formula  symmetry  functional  bulk modulus B [GPa]
MgNiO2  Fd-3m  r2SCAN+U  189